thiospinel CuTi2S4 in Fd-3m, No. 227, element: Cu by r²SCAN, harmonic => root-mean-square displacement of Cu along one axis at 298 K by r2SCAN 0.096 Å
LiPd2Be15 in P-6m2, No. 187 by r²SCAN, Reuss's bound at 300 K => Reuss bulk modulus at 300 K by r2SCAN 118.4 GPa
Ag2MgGeS4 in I-42m, No. 121, temperature: 900, bands: hse06, carriers: holes, doping: 19 by strained cells' levels (r²SCAN, without spin-orbit coupling) => holes' deformation potential 1.8 eV
Sr2YbMgSi2O8 in P2_1/c, No. 14 by HSE => calculated band gap 2.85 eV